ordered Ba0.5Sr1.5ZrS2Te2 (Amm2, No. 38)
functional: PBEsol
remark: doubtful: the cell and its end members may not have kept one structure
energy of mixing from Ba2ZrS2Te2 and Sr2ZrS2Te2 in the I4/mmm structure: 2.214 meV/atom